Simulation summary

When InAl3As4 in P2/m, No. 10 (2.5 GPa) is calculated with rev-vdW-DF2, the V/N is 19.6 A^3/atom.
We ran GGA-PBEsol on chalcopyrite ZnSnP2 in I-42d and found that its V/N is 22.3 A^3/atom.